Computed values

| crystal | space group | system | functional | remark | result |
|---|---|---|---|---|---|
| gas-phase reaction cyclo[CH2CH2CH2CH2CHCH] → cyclo[CH2CH2CH2CHCHCH] + H | - | - | CCSD(T)//PBE0-D3(BJ) | not checked against measurements | ΔHr(T = 298 K) 350.7 kJ/mol |
| amorphous In-Ga-Zn-O (In:Ga:Zn = 1:2:1) | - | O atom (bonded to 2 Ga and 1 Zn at 1.85 to 2.04 Å), non-defective cell, melt-quench realization 4 | LAK on r²SCAN geometries | such values missed their lab check; a learned potential made the glass | electric quadrupole coupling constant C_Q of the O-17 nucleus 4.15 MHz |
| Cr adatom on free-standing monovacancy graphene (one C atom missing) | - | - | r²SCAN+rVV10 | not checked against measurements; leaving the opening costs more | barrier to cross the sheet from its landing position 3.30 eV |
| Al3Ti | I4/mmm | vacancy-assisted Co migration, replacing aluminum, with an aluminum-site vacancy as its partner | optB86b-vdW on r²SCAN geometries | - | local magnetic moment on Co in the transition state 0.93 Bohr magnetons |
| clean anatase TiO2(101) surface | - | etch step *Ti + *OH + HBr(g) → *Ti-Br + H2O(g) (HBr turning OH into H2O; once the site has reacted with 1 HBr), A_cell = 1.16 nm² | HSE06-D3(BJ)//r²SCAN+rVV10 | not checked against measurements | reactant adsorption energy (negative if bound) -0.80 eV; relative energy of the separated products (separated reactants = 0) -0.11 eV; reaction energy before product desorption (relative to isolated reactants) -0.82 eV; desorption energy of the gas-phase product 0.71 eV |
| gas-phase dissociation SnMe2(OMe) → SnMe(OMe) + CH3 | - | - | CCSD(T)//ωB97X-D3(BJ) | not checked against measurements | bond cleavage energy at 0 K 1.20 eV |
| the aqueous cleavage of the B-O bond of B(OH)2-OSi(OH)3 (a cluster model of borosilicate glass) by H2O2 (keeping its O-O bond) | - | 3 further explicit waters, etchant at 1 mol/L, associative path | ωB97M-V/SMD//B3LYP-D4 | this method missed its lab check | electronic energy of the pre-reaction complex with respect to the separated reactants -50.8 kJ/mol; electronic energy of the first saddle point (B–O bond making with H transfer) relative to the separated-reactant asymptote -11.5 kJ/mol; electronic energy ΔE of the first intermediate (an adduct) with the separated reactants as zero -21.3 kJ/mol; second-step (H transfer) transition-state electronic energy relative to the reactants at infinite separation -6.2 kJ/mol; relative electronic energy of the second intermediate (adduct, separated reactants set to zero) -13.2 kJ/mol; relative electronic energy of TS3 (B-O scission, separated reactants set to zero) -12.4 kJ/mol |
| amorphous In-Ga-Zn-O (In:Ga:Zn = 1:3:2) | - | O atom (bonded to 2 Ga and 1 Zn; 3.16 Å from the defect) at an O vacancy holding one H (charge -1; as H on metal; the missing O was bonded to 1 In, 1 Ga and 2 Zn; nearest metals Zn at 1.4 Å, Ga at 1.6 Å, Zn at 2.3 Å, In at 2.4 Å and Ga at 3.4 Å) | LAK on r²SCAN geometries | such values missed their lab check; a learned potential made the glass; it may ionize in a larger cell; metals trap two of the electrons, and in HSE06 such forms are almost never as stable as charge +1 | electric quadrupole coupling constant C_Q of the O-17 nucleus 4.21 MHz |
| InGaZnO4 in a low-density amorphous state at 5.24 g/cm³ | - | In atom (bonded to 6 O; to 5 O without the defect; 2.73 Å from the defect) at interstitial H (charge -1; as a hydroxyl; nearest metals Ga at 2.6 Å, In at 2.7 Å, In at 2.7 Å, In at 2.9 Å and Zn at 3.0 Å) | r²SCAN | such values missed their lab check, which had only other elements; a learned potential made the glass; metals trap two of the electrons, and in HSE06 such forms are almost never as stable as charge +1; includes a lasting rearrangement of the glass; the sign means little, as η is near 1 | C_Q(¹¹⁵In) 167 MHz; asymmetry ηQ of the quadrupole coupling tensor 0.99 |
| gas-phase dissociative ionization e⁻ + BMe(NH2)2 → B(NH2)2⁺ + CH3 + 2 e⁻ | - | - | PBE0-D3(BJ)//ωB97X-D3(BJ) | not checked against measurements | thermochemical onset at 0 K 10.22 eV |
| amorphous ternary oxide containing indium and gallium in a mole ratio of 1 to 1 | - | In atom (bonded to 5 O; to 6 O without the defect; 3.96 Å from the defect) at interstitial H (charge -1; as a hydroxyl; nearest metals Ga at 2.5 Å, In at 2.7 Å, Ga at 2.8 Å, In at 3.1 Å and Ga at 3.3 Å) | r²SCAN | not checked against measurements; a learned potential made the glass; it may ionize in a larger cell; metals trap two of the electrons, and in HSE06 such forms are almost never as stable as charge +1; includes a lasting rearrangement of the glass; without the cell's charged background, about 0.2 eV higher per unit of positive charge; with the core hole its sign may differ | initial-state In 1s core-level binding energy shift relative to the In average in the defect-free film -0.16 eV; initial-state In 1s core-level binding energy shift relative to the same atom in the defect-free structure 0.11 eV |
| InP | - | In-site Au, charge-neutral, N↑ − N↓ = 2 | PBEsol | from a small supercell, whose images affect the defect strongly; sensitive to a small gap between the defect's levels | k_stretch(Au–P) for the 4 nearest P atoms 4.0 eV/Å² |
| gas-phase dissociative electron attachment e⁻ + S(OH)(OEt) → S(OH)⁻ + OEt | - | - | B2GP-PLYP-D3(BJ)//ωB97X-D3(BJ) | not checked against measurements; a structure keeps a stray imaginary mode | thermochemical onset at 0 K 1.17 eV |
| one excess Ga atom in organosilicate low-k dielectric (SiCOH) with 1/4 of bridges as CH2 | - | q = +1, EF = Eg/2 above the VBM, average of the lowest-energy sites of all cells | r²SCAN | not checked against measurements; the glass is a bond-switching model | E_sol (ref. bulk Ga) 1.67 eV; solution energy relative to a free Ga atom -1.17 eV |
| AlN | - | C interstitial, N_defect = 1e20 cm^-3, charge state +2, free-carrier scattering omitted | HSE06 (partly with r²SCAN force constants) + T-matrix and Boltzmann transport | the same calculation in r2SCAN missed its lab check on dopants that give free carriers; the defect's scattering is probably a little low; from a small supercell, whose images affect the defect strongly; rough, as a distortion around the defect is nearly unstable | average phonon-defect scattering rate at 2 THz 8.1 ns⁻¹; average phonon-defect scattering rate at 3 THz 260 ns⁻¹; average phonon-defect scattering rate at 4 THz 130 ns⁻¹; average phonon-defect scattering rate at 6 THz 190 ns⁻¹; average phonon-defect scattering rate at 8 THz 160 ns⁻¹; average phonon-defect scattering rate at 12 THz 140 ns⁻¹ |
| porous low-k organosilicate glass (SiCOH) with two methyl groups per three Si atoms (simulated as Si27C18O45H54) | - | reaction Si-O + HCl → Si-Cl + H-O of one molecule with one Si-O bond, for one representative 1.62 Å Si–O bond, attacked Si coordinated by 3 O and 1 C, leaving O by 2 Si, Si–O–Si angle 150° | rev-vdW-DF2 on r²SCAN+rVV10 geometries | not checked against measurements; the glass is a bond-switching model | pre-reaction complex (PRC) formation energy from the free gas molecule and the empty glass host -0.41 eV |